Calculated properties

r²SCAN+U predicts that Mg7CrMo16O32 in I222 (remark: the magnetic order is undecided) has a maximum local magnetic moment of 3.09 μB, a saturation magnetisation μ_0M_s of 0.00 T and an energy gain of the FM state over the most stable alternative spin configuration of -201 meV per magnetic atom.

HSE06 gives Na2PdS2 in Cmc21 a calculated bandgap of 2.0 eV.

r²SCAN+rVV10 gives NaZr3Te6 in P-3m1 a G-modulus of 22 GPa and a Young's modulus E of 55 GPa.

r2SCAN gives V5Ru in Cmmm an elongation of the Wulff shape of 1, a flatness of the equilibrium crystal habit of 1.01, a weighted surface energy of the Wulff shape of 2.90 J m-2, an energy of formation for a particle 5 nanometres in size of 0.042 eV per atom and a sphericity (Wulff construction) of 0.97.

HSE06+D3 gives FeW7S16 in Cm (NM calculation) a mean atomic volume of 17 Å³/atom.

HSE06 gives Sr3Al2P4 in C2/c a calculated lowest direct bandgap of 1.95 eV.

r2SCAN gives BaY2O4 in Pnma a bulk modulus B of 125 GPa.

r2SCAN predicts that Ba8ZrTi7O24(100) surface in I4mm has a γ_surf of 1.1 J m-2.